First-principles data

compound, space group, case, functional, remark, result
Al5NP3As, Imm2, -, TASK, doubtful, hole conductivity effective mass (directional harmonic mean) 0.459 m_e
Hf2ZrS4Se2, "Cm, No. 8", "two-dimensional crystal, N = 2 layers", LDA, -, hole conductivity effective mass (directional harmonic mean) 0.190 m_e
Ba3Sc4O9, "R-3m, No. 166", -, r2SCAN, -, hole conductivity effective mass (directional harmonic mean) 1.254 m_e
SnPt2Se6, "P-31m, No. 162", "two-dimensional crystal, N = 2 layers", LDA, -, hole conductivity effective mass (directional harmonic mean) 0.947 m_e
Li2TlAsS4, "I-42m, No. 121", -, rev-vdW-DF2, doubtful, hole conductivity effective mass (directional harmonic mean) 0.528 m_e
K2NaNbO4, "I-4, No. 82", -, HSE12s, doubtful, hole conductivity effective mass (directional harmonic mean) 4.266 m_e
K2HgGeSe4, I-42m, -, PBEsol, doubtful, hole conductivity effective mass (directional harmonic mean) 0.999 m_e
Sc2BiSbTe6, "Cm, No. 8", -, TASK, -, hole conductivity effective mass (directional harmonic mean) 0.412 m_e
K4CdBi2, "R-3m, No. 166", -, LDA, doubtful, hole conductivity effective mass (directional harmonic mean) 1.236 m_e
Ba2SrCaSe3S, P1, -, r2SCAN, -, hole conductivity effective mass (directional harmonic mean) 0.552 m_e
Li2Al2SeS3, C2, -, HSE06, doubtful, hole conductivity effective mass (directional harmonic mean) 0.722 m_e
Ba4As2S, "Fd-3m, No. 227", -, PBEsol, -, hole conductivity effective mass (directional harmonic mean) 1.343 m_e
K2O6IBr, "R3m, No. 160", -, SCAN, -, hole conductivity effective mass (directional harmonic mean) 0.976 m_e
MgZn3Hf4N8, "C2, No. 5", -, PBEsol, doubtful: it relaxed to a cell whose proportions differ from the given one's by over 8%, hole conductivity effective mass (directional harmonic mean) 1.779 m_e; median optical transition energy 5.940 eV; enthalpy of mixing ΔH_mix from the I-42d end members ZnHfN2 and MgHfN2 1.050 meV/atom
BaAgBiS3, "P2_1/m, No. 11", -, PBEsol, doubtful, hole conductivity effective mass (directional harmonic mean) 1.410 m_e
PbCdBr2I2, "C2/m, No. 12", "two-dimensional crystal, N = 4 layers", r2SCAN+D3(BJ), -, hole conductivity effective mass (directional harmonic mean) 0.721 m_e
Rb2KCu3AsP, "R3m, No. 160", -, r2SCAN, -, hole conductivity effective mass (directional harmonic mean) 1.155 m_e; VRH shear modulus G 8.43 GPa; VRH Young's modulus 22.81 GPa; enthalpy of mixing ΔH_mix from the R-3m end members Rb2KCu3As2 and Rb2KCu3P2 -0.378 meV/atom; VRH Poisson's ratio 0.353; aggregate compressional wave velocity VP 3.028 km/s
Cs3Bi3S3Te2Se, "Cm, No. 8", -, PBEsol, doubtful, hole conductivity effective mass (directional harmonic mean) 0.671 m_e
CsAlH2, "Cmcm, No. 63", -, r2SCAN, -, hole conductivity effective mass (directional harmonic mean) 0.306 m_e
CuAlSeTe, "Cc, No. 9", -, WC, -, hole conductivity effective mass (directional harmonic mean) 0.296 m_e
HfNiGe, "F-43m, No. 216", -, r2SCAN+rVV10, -, hole conductivity effective mass (directional harmonic mean) 0.484 m_e
ordered Sn0.75Si0.25O2, "P3, No. 143", -, r2SCAN, doubtful, hole conductivity effective mass (directional harmonic mean) 4.333 m_e
FrCsKNbO4, "I-4, No. 82", -, PBEsol, doubtful, hole conductivity effective mass (directional harmonic mean) 5.024 m_e
ZrGeO4, P4/nbm, -, HISS, doubtful, hole conductivity effective mass (directional harmonic mean) 2.071 m_e
SrCa2Te3, "P-3m1, No. 164", -, PBEsol, -, hole conductivity effective mass (directional harmonic mean) 0.311 m_e; VRH shear modulus G 24.05 GPa; VRH Young's modulus 59.82 GPa; C11 68.91 GPa; C12 20.27 GPa
Rb2PdI6, "I4/m, No. 87", -, PBEsol, doubtful: it relaxed to a cell whose proportions differ from the given one's by over 8%, hole conductivity effective mass (directional harmonic mean) 0.602 m_e; VRH shear modulus G 3.39 GPa; VRH Young's modulus 9.42 GPa; C11 26.75 GPa; C12 3.98 GPa
Na3Ca3Sb2Bi, "P-62m, No. 189", -, r2SCAN, -, hole conductivity effective mass (directional harmonic mean) 0.330 m_e
PtTeCl2, "P-1, No. 2", "two-dimensional crystal, N = 4 layers", rev-vdW-DF2, doubtful, hole conductivity effective mass (directional harmonic mean) 0.868 m_e
Na3Tl2Br5, "C2/m, No. 12", -, PBEsol, -, hole conductivity effective mass (directional harmonic mean) 0.958 m_e; VRH shear modulus G 8.52 GPa; VRH Young's modulus 22.43 GPa; VRH Poisson's ratio 0.317; aggregate compressional wave velocity VP 2.564 km/s
HgPo, "P3_121, No. 152", -, TASK, -, hole conductivity effective mass (directional harmonic mean) 0.777 m_e
K2Zn2ScInCl12, "C2, No. 5", -, WC, doubtful, hole conductivity effective mass (directional harmonic mean) 5.424 m_e
Sr2NF, "Fd-3m, No. 227", -, r2SCAN+D4, doubtful, hole conductivity effective mass (directional harmonic mean) 5.611 m_e